First-principles data

| compound | space group | case | functional | remark | result | lab value |
|---|---|---|---|---|---|---|
| CaCdAsI | Pmm2 | at 1 GPa | r2SCAN meta-GGA | - | volume 37 Å³ per atom | - |
| YCd$_3$ | Fm$\bar{3}$m | external pressure of 4 GPa | PET-OMat-S (machine-learned potential) | without LO-TO splitting | highest zone-center phonon 167 cm⁻¹ | - |
| Ag$_{12}$Sn$_3$Sb | Pmm2 | ε_[001] = -0.8%, uniaxial | r2SCAN meta-GGA | - | calculated band gap 0.0 eV | - |
| tungsten diselenide (WSe$_2$) | - | two-dimensional (2D) nanosheet, cell parameters taken from WS$_2$ | r2SCAN meta-GGA | - | ionization energy 5.2 eV | - |
| NiAs-type manganese antimonide | P6$_3$/mmc | - | LAK | - | density of states within about 0.2 eV of the Fermi level 0.397 states/eV per atom; mean Fermi velocity 6.079 10⁵ m/s; spin polarisation near the Fermi level 5.68 %; largest spin moment on one atom 3.719 μB | ordered moment = 3.3 μB (NiAs type, powder, for Mn, 293 K, magnetic form factor extrapolated to zero scattering vector, neutron diffraction) |
| FeCoNi$_2$ | Cm | under biaxial strain of +3% in the (001) plane, other dimensions fixed | DFT-LDA | - | mean distance to the nearest neighbour 2.458 Å; shortest distance from Fe to its first shell of neighbours 2.467 Å; longest distance from Fe to its first shell of neighbours 2.514 Å | - |
| ZnGePAs | R3m | +2% biaxial strain in the (0001) plane | PET-OMAD-S (machine-learned potential) | - | energy relative to the unstrained cell 7.180 meV/atom; mean in-plane stress, positive in tension 2.662 GPa | - |
| In2BSb3 | P-3m1 | - | DFT (PBEsol) | - | density of states within about 0.2 eV of the Fermi level 0.441 states/eV per atom | - |